Computed values

Within rev-vdW-DF2, ordered Sn₀.₅Si₀.₅C in R3m, #160 (same cell size and shape as GeSiC₂) is found to have a lowest optical phonon frequency at Γ (imaginary shown as negative) of -56.95 cm^-1.
SmRhP in I41md was studied in PET-OMat-S (machine-learned potential), where its lowest optical phonon frequency at Γ (imaginary shown as negative) equals 81.20 cm^-1.
Within SevenNet-l3i5+D3(BJ) (machine-learned potential), C₄H₁₆Cl₄FeN₂ in P2₁/c, #14 (at a pressure of 1.5 GPa) is found to have a lowest optical phonon frequency at Γ (imaginary shown as negative) of 44.68 cm^-1.
Within GGA-PBEsol, Pd2SbTe3 in P-3m1 is found to have a lowest optical phonon frequency at Γ (imaginary shown as negative) of 74.45 cm^-1.
Co1 Ni1 Pt6 in P4/mmm, #123 was studied in PET-OMat-S (machine-learned potential), where its lowest optical phonon frequency at Γ (imaginary shown as negative) equals 72.72 cm^-1.
ordered Zn₂Sn₀.₅Si₀.₅O₄ in P3m1, #156 was studied in SevenNet-l3i5+D3(BJ) (machine-learned potential), where its lowest optical phonon frequency at Γ (imaginary shown as negative) equals -68.03 cm^-1.
Within PET-OMAD-S (machine-learned potential), ordered Mg₀.₅Hg₀.₅SnSb₂ in I4̄, #82 is found to have a lowest optical phonon frequency at Γ (imaginary shown as negative) of 24.66 cm^-1.
Cr2 N5 Nb2 V1 in R3m, #160 was studied in MACE-MPA-0 (machine-learned potential), where its lowest optical phonon frequency at Γ (imaginary shown as negative) equals 55.88 cm^-1.
Within PET-OMat-S (machine-learned potential), Co4 Sb3 Sn1 Zr8 in Cm, #8 is found to have a lowest optical phonon frequency at Γ (imaginary shown as negative) of 74.33 cm^-1.
Bi1 Ga1 O4 in Cmmm, #65 was studied in MACE-MPA-0 (machine-learned potential), where its lowest optical phonon frequency at Γ (imaginary shown as negative) equals 116.2 cm^-1.
As1 Ba3 Br2 Cl1 in P4/mmm, #123 was studied in GGA-PBEsol, where its lowest optical phonon frequency at Γ (imaginary shown as negative) equals 20.23 cm^-1.
Within SevenNet-0 (machine-learned potential), NbNiMo4 in Cmmm is found to have a lowest optical phonon frequency at Γ (imaginary shown as negative) of 76.98 cm^-1.